{"compound": "Cu2SiSe3", "space_group": "Cmc21", "method": "r2SCAN", "E_f [eV per atom]": -0.35}
{"compound": "LaPt3Au2", "space_group": "R3m", "method": "LDA", "E_f [eV per atom]": -0.66}
{"compound": "Ho2(SeO3)3", "space_group": "P63/m", "method": "r2SCAN+rVV10", "E_f [eV per atom]": -2.04}
{"compound": "WONF", "space_group": "Pnma", "method": "r2SCAN+rVV10", "E_f [eV per atom]": -1.61}